Crystal, Symmetry, Case, Method, Remark, Result
Y6InBN8, #12, -, LDA, -, E_form -1.60 eV/atom
NbW2ReSe8, #25, on the lattice of NbW2ReS8, rev-vdW-DF2, -, calculated Eg (direct) 0.880 eV
Mo2AsP, P-6m2, -, PBE, doubtful: it includes the strain energy of another functional's geometry, E_form -0.45 eV/atom
NbV2Si6, #21, -, LDA (VWN), -, N(E) within ~0.2 eV of EF 0.490 states/eV per atom
BaAlGe, P-6m2, -, r2SCAN, without LO-TO splitting, highest optical phonon frequency at Γ 344 cm-1
Fe2Ni5, #71, -, EAM (force field), -, V/N 11.1 A^3/atom
C14 ScFe2, P63/mmc, no spin, PBEsol, -, N(E) within ~0.4 eV of EF 1.518 states/eV per atom; ΔE relative to the FM-initialized calculation 88.07 meV per Fe atom
SrTi2ZrO6, #123, -, r2SCAN, -, V/N 11.6 A^3/atom
ordered W0.5Mo0.5O3, #123, at 6 GPa, PET-OMat-S (machine-learned potential), -, V/N 13.7 A^3/atom
TiSiC2, #46, -, PBEsol, -, bulk elastic modulus 189 GPa
ScGaAl2P4, #123, -, SevenNet-0 (machine-learned potential), -, E_form -0.63 eV/atom
2-MnP4, -, -, PBEsol, -, E_form -0.47 eV/atom
NaY2CuS4, #63, -0.75% uniaxial strain along [001], PBEsol, -, cell length a 3.857 Å; lattice constant b 12.93 Å; cell parameter along the c axis 13.37 Å; ρ_calc 3.912 g/cm^3; mean distance to the closest neighbouring atom 2.528 Å; shortest Y–X distance (X in the first shell) 2.681 Å
ZrGeO4, Pmmn, -, PBE, -, conduction-band effective mass 0.28 mₑ
BiTaCl8, #3, -, PBE+D3(BJ), -, E_form -1.28 eV/atom
WS2, -, "sheet, on the lattice of WSe2", PBE, -, IP 5.49 eV